compound	symmetry	system	method	remark	result
amorphous InGaZnO_x (In/Ga/Zn molar ratio 1/3/2)	-	O atom (bonded to 3 Ga and 1 Zn; to 2 Ga and 1 Zn without the defect; 2.45 Å from the defect) at interstitial H (charge -1; as H on metal; nearest metals Ga at 1.8 Å, Zn at 1.8 Å, Zn at 2.8 Å, In at 2.9 Å and Ga at 3.1 Å)	r²SCAN	not checked against measurements; a learned potential made the glass; usually not the lowest form at this charge; without the cell's charged background, about 0.2 eV higher per unit of positive charge; with the core hole its sign may differ	initial-state O 1s binding energy relative to the average for oxygen in the defect-free film 0.24 eV; defect-induced initial-state shift in the O 1s binding energy of the same atom -0.21 eV
splitting of surface-bound C2H6 into 2 surface-bound CH3 fragments on silicon-terminated Mo5Si3(110)	-	-	RPBE//rev-vdW-DF2	-	transition-state energy referenced to the vapor-phase reactant 2.62 eV
additional F atom in a-Hf41Si11N48	-	average over simulation cells, lowest-energy site half occupied, in equilibrium with F2 treated as an ideal gas	RPBE on rescaled r2SCAN geometries	not checked against measurements; a most stable site has a host atom moved to another place, and a lower one may have been missed; a learned potential made the glass	decimal logarithm of the gas-phase pressure in bar at 25 °C -148.0; decimal logarithm of the gas-phase pressure in bar at 100 °C -116.6; decimal logarithm of the gas-phase pressure in bar at 400 °C -61.1
amorphous Ru36Al24C40	-	melt-quenched	GGA-PBEsol	some light atoms bonded to each other; not fully relaxed; a learned potential made the glass	representative Al-to-nearest-Al distance 2.81 Å; typical nearest-neighbour distance from Al to Ru 2.50 Å; typical nearest-neighbour distance from Al to C 2.10 Å; representative Ru-to-nearest-Ru distance 2.72 Å; typical nearest-neighbour distance from Ru to C 1.97 Å; representative C-to-nearest-C distance 1.41 Å
an interstitial O2 molecule in amorphous In-Zn oxide (In:Zn = 1:5)	-	-	r²SCAN	a learned potential made the glass; not checked against measurements, and a related check on crystals missed	site-to-site standard deviation of the 0/-2 thermodynamic transition level (sites beside voids) 0.23 eV; site-to-site standard deviation of the 0/-1 thermodynamic transition level (sites beside voids) 0.26 eV
wurtzite gallium mononitride	-	B_Ga–Mn_Ga complex, charge +2, spin 1, about Cs symmetry, nucleus: Ga with 4 N at 1.93 to 2.02 Å, 3.2 Å from the atom with the most spin, mean of 2 alike	HSE06	the isotropic part lacks core polarization	gallium-69 hyperfine parameter along the principal axis of weakest coupling 18.9 MHz; gallium-69 hyperfine parameter along the principal axis of second-strongest coupling 19.0 MHz; gallium-69 hyperfine parameter along the principal axis of strongest coupling 23.5 MHz
SiO2 on the polar faces of Al0.25Ga0.75N	-	Al atom (bonded to 4 N at 1.85 to 1.88 Å; 1.9 Å from the defect's centre; 1.5 Å into the Al0.25Ga0.75N from the interface at the N face (000-1) of Al0.25Ga0.75N) at an N dangling bond (backed by two Ga and one Al) (charge 0; spin moment 1 μB; 1.1 Å into the Al0.25Ga0.75N from the interface at the N face (000-1) of Al0.25Ga0.75N) in a stack	HSE06	one small model of the interface	IAO partial charge on Al in the ground state 1.10 e
non-crystalline Ga2O3	-	O atom (bonded to 3 Ga; 3.41 Å from the defect) at interstitial H (charge +1; as a hydroxyl; nearest metals Ga at 2.4 Å, Ga at 2.5 Å, Ga at 2.5 Å, Ga at 2.6 Å and Ga at 3.0 Å)	r²SCAN	such values missed their lab check; a learned potential made the glass	¹⁷O quadrupolar coupling constant C_Q 5.35 MHz; asymmetry parameter η of the electric field gradient tensor 0.37
diamond-cubic Ge	Fd-3m	Co on Ge's site, at the measured lattice, charge -2, spin 3/2, about Td symmetry, nucleus: Ge with 4 Ge at 2.45 to 2.46 Å, 8.01 Å from the atom with the most spin, mean of 12 alike	PBEsol on HSE06 geometries	the isotropic part lacks core polarization	⁷³Ge Fermi contact hyperfine interaction -2.28 MHz; b(⁷³Ge) (hyperfine tensor with A∥ = a + 2b) -0.14 MHz
clean (2 × 1) Si(001) surface	-	band of the twist of GeH2 bonded to two Ge (one mode per cell) at the reacting site after the step Ge2H6(g) → Ge2H5* + H* (at the two atoms of one dimer (bare Ge and bare Ge)), 2.4 nm² per periodic cell	GGA-PBEsol	the product may have lower forms	harm. freq. 584 cm⁻¹
the reaction WCl6* → WCl5* + Cl* on Si-terminated tetragonal WSi2(112) precovered with 4.8 I per nm²	-	1.24 nm² cell	rev-vdW-DF2	this method missed its lab check on clean surfaces' barriers; the saddle has no imaginary mode on a rigid slab; the layer rearranges into a higher form than its reference, and a lower one may exist	transition-state energy referenced to the vapor-phase reactant -0.19 eV
silicon-doped Hf0.75Zr0.25O2, monoclinic P21/c polymorph, 6.25% cation-site doping	-	stress-free, Hf23Zr7Si2O64 SQS supercell, one configuration	r2SCAN+rVV10	-	effective number of nearest neighbors of Si 4.4; average bond distance of Si to its bonded neighbors 1.722 Å; effective number of nearest neighbors of Hf 6.4; average bond distance of Hf to its bonded neighbors 2.114 Å; effective number of nearest neighbors of Zr 6.6; average bond distance of Zr to its bonded neighbors 2.133 Å
amorphous InGaZnO_x (In/Ga/Zn molar ratio 1/4/1)	-	Ga atom (bonded to 5 O; to 4 O without the defect; 3.80 Å from the defect) at interstitial H (charge -1; as H on metal; nearest metals Zn at 1.8 Å, In at 1.9 Å, Ga at 2.9 Å, Zn at 2.9 Å and In at 3.1 Å)	LAK on r2SCAN geometries	such values missed their lab check; a learned potential made the glass; usually not the lowest form at this charge	⁷¹Ga quadrupole coupling C_Q (eQV_zz/h) 21.8 MHz
net deposition reaction Ni(PF3)4 (g) + 2 SiH3N(CH3)2 (g) -> NiSi2 (s) + 2 HN(CH3)2 (g) + 4 PF3 (g) + 2 H2 (g)	-	-	ωB97M(2) with measured sublimation enthalpies and rev-vdW-DF2's formation energy of the solid	the same calculation in ωB97M-V missed its lab check	heat of reaction at 298 K (ΔH) 3.00 eV
additional Tl atom in porous low-k organosilicate (SiCOH) containing two CH3 groups for every three Si	-	q = 0, average of the lowest-energy sites of the cells	r²SCAN	not checked against measurements; the glass is a bond-switching model	E_sol (ref. bulk Tl) 1.66 eV; solution energy relative to an isolated Tl atom -0.42 eV
otherwise clean (110)-oriented AlSb surface	-	reaction AsH2C(CH3)3(g) + CH3* → AsHC(CH3)3* + CH4(g) (exchange with a surface group; the molecule's H atom bonds to the surface group's C atom, and the rest of the molecule stays on the surface) at a surface Al atom, neighbouring Sb site occupied by H, cell area 1.61 nm²	HSE06-D3(BJ)//r2SCAN+rVV10	not checked against measurements	precursor-state adsorption energy before reaction (negative = bound) -1.54 eV; E_rxn (separated products vs. separated reactants) -1.03 eV; reaction energy to the adsorbed product state, referenced to the separated reactants, before desorption -1.31 eV; desorption energy of the volatile product 0.29 eV
GaAl7N8	Cm	Re on Ga's site, an ordered alloy	r2SCAN with HSE06 band edges	spin-orbit coupling matters here, and is left out; less sure for a partly filled d or f shell; an unsure finite-size correction; the host's gap may be too narrow	triple donor level (+3/+2) above Ev 0.61 eV; triple donor level (+3/+2) below Ec 4.61 eV
amorphous indium-zinc oxide (1:3 In:Zn)	-	In atom (bonded to 6 O at 2.13 to 2.27 Å), non-defective cell, melt-quench realization 6	r2SCAN with semicore states	such values missed their lab check, which had only other elements; a learned potential made the glass	¹¹⁵In quadrupolar coupling constant C_Q -133 MHz
oxygen vacancy with incorporated hydrogen near the interface between amorphous HfO2 and the amorphous SiO2 beneath it	-	z = 2.0 Å into amorphous HfO2, with z = 0 at interface 1	HSE06	one site in one model; a metastable level; the passivant doesn't stay bonded at the defect; a nearby site is lower; a lower state of another sort isn't counted; includes a wider rearrangement of the stack; this method missed its lab check	ε(+3/+2) − E_VBM, a-HfO2 4.14 eV
amorphous indium-gallium oxide (3:1 In:Ga)	-	O atom (bonded to 2 In and 1 Ga at 1.82 to 2.12 Å), non-defective cell, melt-quench realization 6	LAK on r2SCAN geometries	such values missed their lab check; a learned potential made the glass	¹⁷O quadrupolar coupling constant C_Q 2.47 MHz
wurtzite ZnO doped with 8.33% Cd on the cation sites	-	(0001) epitaxial film, -3% biaxial strain, alloy modeled by one Zn44Cd4O48 SQS	r2SCAN+rVV10	not checked against measurements	unit-cell parameter a 3.159 Å; c 5.400 Å
gas-phase dissociation ScCl3(SMe2) → ScCl2(SMe2) + Cl	-	-	CCSD(T)//ωB97X-D3(BJ)	not checked against measurements	BDE(0 K) 5.53 eV
3C-carborundum	F-43m	B_Si center, total spin moment of 1 μB in the 0 charge state and 0 μB in the -1 charge state	HISS	-	offset ΔQ of the potential energy curve minima for charge states 0 and -1 2.07 amu^½ Å; largest atomic displacement between the 0 and -1 charge states 0.41 Å
short-circuited W(110)/ZrO2(001)/W(110) capacitor with a polar Pca2_1 film	-	8 cation planes thick, bcc W strained to fit the film, abrupt single-domain model, polarization counted from cubic fluorite, with 1/2 O added and 1/2 H added for each outermost cation at its top interface, polarized away from the top interface	LDA on r2SCAN+rVV10 geometries	not checked against measurements	n-type Schottky barrier shift at the top interface with respect to the stoichiometric case -0.14 eV